Calculated properties

When C11b tungsten disilicide is calculated with LDA, the near-Fermi-level density of states (DOS, window half-width ≈ 0.2 eV) is 0.086 states/eV per atom.

When anti-CdCl2-type caesium oxide (space group R-3m, No. 166) is calculated with r²SCAN, the a-axis lattice constant is 4.204 Å, the lattice parameter c is 20.21 Å, the ρ is 4.539 g cm⁻³, the mean nearest-neighbour distance is 2.860 Å, the min. O–1NN distance is 2.860 Å and the largest O–ligand distance in the first coordination shell is 2.860 Å. Measurements on it find a = 4.256, c = 18.99 Å (anti-CdCl2 type, single crystal, single-crystal X-ray diffraction) and a density of 4.65 g/cm³.